Calculated properties

crystal  space group  case  method  calculated smallest direct gap [eV]
CS2  Cmce  at 2 GPa  MS1  3.042
Au1 Rh1 Se2  P63/mmc, no. 194  -  hybrid DFT (HSE06)  1.638